We ran DFT (PBEsol) on orthorhombic Fe$_2$PtNi (space group Pmmm, orthorhombic) (+1.6% biaxial strain in (010), no Poisson relaxation) and found that its density of states within about 0.2 eV of the Fermi level is 0.661 states/eV per atom, its mean Fermi velocity is 3.898 10⁵ m/s, its spin polarisation near the Fermi level is -49.16 %, its largest spin moment on one atom is 2.738 μB and its mean in-plane stress, positive in tension is 7.165 GPa.
When rhombohedral LuInGa$_2$O$_6$ (space group R3, rhombohedral) ((0001) plane strained biaxially by +1.6%) is calculated with DFT (PBEsol), the strain normal to the (0001) plane is -1.378 %.
We ran PET-OMAD-S (machine-learned potential) on trigonal Mg$_2$BePAs (space group P3m1, trigonal) and found that its formation energy is -0.43 eV/atom.
When GaGeSbTe4 (space group I-4m2) is calculated with PET-OMat-S (machine-learned potential), the volume is 30.0 Å³/atom.